First-principles data

Task: estimate the r²SCAN+rVV10 result for HgAsO3I (space group R-3).
Answer: ΔEf -0.9 eV/atom

Q: What does r²SCAN give for Na13Nb4O17 (space group P-1, #2)?
A: The crystallographic density Dx is 3.78 g/cm^3, the energy above the lowest-energy combination of other phases is 15 meV atom⁻¹ and the atomization energy per atom is 4.94 eV/atom.

Task: estimate the r²SCAN result for a (001)-oriented GdTi4C2O4 surface (space group Cmcm, #63).
Answer: work function Φ 3.5 eV

Task: estimate the r²SCAN result for ordered Hf0.5Ti1.5N (space group Amm2, #38).
Answer: ΔEf -1.4 eV/atom

Task: estimate the r²SCAN result for a (010)-oriented LaRu surface (space group Cmcm, #63).
Answer: E_surf 0.7 J m⁻²

Task: estimate the HSE06 result for Cs2HgSnS4 (space group C2/c, #15).
Answer: calculated bandgap 2.3 eV

Task: estimate the band alignment in G0W0 (on r²SCAN's bands) result for a (100)-oriented RbTaNb2O8 surface (space group C2/c, #15).
Answer: IP (G0W0, most stable surface) 4.75 eV and electron affinity from one-shot GW -0.86 eV

Task: estimate the r²SCAN result for a (10-10)-oriented ScBi surface (space group P6_3/mmc, #194).
Answer: NH3 adsorption energy ΔE_ads in the molecular state from r2SCAN -1.22 eV

Task: estimate the HSE06 with spin-orbit coupling result for B14As3P11 (space group C2, #5).
Answer: Eg,dir − Eg (HSE06+SOC) 0.16 eV and SOC-induced band gap narrowing (HSE06) 0.03 eV

Q: What does HSE06 give for BaLa2O4 (space group Pnma)?
A: The calculated Eg^dir is 4.59 eV.

Task: estimate the r²SCAN result for SrLa3Cu2N4 (space group Amm2, #38).
Answer: average volume per atom 18 Å3/atom

Q: What does r²SCAN+rVV10 give for CaMg2Mn2(CN2)5 (space group P-1, #2) (remark: or more)?
A: The hole effective mass in the heaviest direction is 50 m0.

Task: estimate the r²SCAN result for W35C37 (space group Cm, #8).
Answer: K0 390 GPa

Q: What does r²SCAN give for a (100)-oriented Mo7Se8 surface (space group P-1, #2)?
A: The NH3 adsorption energy ΔE_ads in the molecular state from r2SCAN is -1.28 eV.

Task: estimate the HSE06 result for Ca2PI (space group R-3m, #166).
Answer: ΔEf -1.5 eV/atom

Task: estimate the r²SCAN result for Ba7Ge4Te5 (space group Pm, #6).
Answer: crystallographic density Dx 4.82 g/cm^3, energy above the lowest-energy combination of other phases 116 meV atom⁻¹ and atomization energy per atom 4.02 eV/atom

Task: estimate the r²SCAN+rVV10 result for TbIrSe3 (space group Cmcm, #63) (remark: 4f moments left out).
Answer: magnetic moment 0.0 Bohr magnetons per atom

Q: What does HSEsol give for Zn3BeS4 (space group I-42m, #121)?
A: The calculated bandgap is 4.0 eV.

Task: estimate the r²SCAN, from the Fermi surface result for TiVAl2 (space group I4/mmm, #139).
Answer: mean plasma frequency 3.75 eV

Q: What does r²SCAN give for Sr8Ag3Te10 (space group P-3m1, #164)?
A: The ΔEf is -1.5 eV/atom.

Q: What does r²SCAN give for Pt3PbSn5 (space group C2/c, #15)?
A: The crystallographic density Dx is 11.03 g/cm^3, the energy above the lowest-energy combination of other phases is 38 meV atom⁻¹, the atomization energy per atom is 4.41 eV/atom and the electronic DOS g(EF) is 0.31 per eV per atom.

Q: What does r²SCAN give for Li3In17N18 (space group Pm)?
A: The modulus of elasticity is 147 GPa.

Q: What does HSEsol give for NaLi2Sr8Cu2Si4Cl5 (space group R-3m, #166)?
A: The calculated bandgap is 0.3 eV.

Q: What does HSE06 give for TiGe2O6 (space group C2, #5)?
A: The calculated Eg^dir is 6.18 eV, the calculated band-gap energy (incl. SOC) is 6.12 eV, the crystallographic density Dx is 3.38 g/cm^3 and the energy above the lowest-energy combination of other phases is 28 meV atom⁻¹.

Q: What does HSE06 give for BaBiMn3AlO7 (space group P31c)?
A: The calculated Eg^dir is 3.27 eV, the crystallographic density Dx is 5.68 g/cm^3 and the energy above the lowest-energy combination of other phases is 58 meV atom⁻¹.

Q: What does r²SCAN+rVV10 give for Mg2IrGa (space group P6_3/mmc, #194)?
A: The average volume per atom is 17 Å3/atom.

Task: estimate the PBEsol result for HfSn3 (space group P4_2/mnm, #136).
Answer: crystallographic density Dx 8.26 g/cm^3, energy above the lowest-energy combination of other phases 134 meV atom⁻¹ and electronic DOS g(EF) 0.38 per eV per atom

Q: What does r²SCAN+U give for a (021)-oriented Ni9Co2O12 surface (space group C2/m, #12)?
A: The E_surf is 1.8 J m⁻².

Q: What does r²SCAN give for IrZn (space group C2/m) (no spin)?
A: The crystallographic density Dx is 15.40 g/cm^3, the atomization energy per atom is 4.51 eV/atom and the electronic DOS g(EF) is 0.258 per eV per atom.

Q: What does r²SCAN+rVV10 give for Nb2GeC MAX phase (space group P6_3/mmc, #194)?
A: The average volume per atom is 14 Å3/atom.

Task: estimate the r²SCAN result for LiBaZnInF6 (space group F-43m, #216).
Answer: ΔEf -3.0 eV/atom

Q: What does r²SCAN+U+rVV10, without spin-orbit coupling, at 300 K give for Na3Ni2TaO6 (space group C2/m)?
A: The m*_DOS,e is 5.21 m0 and the m*_DOS,h is 4.65 m0.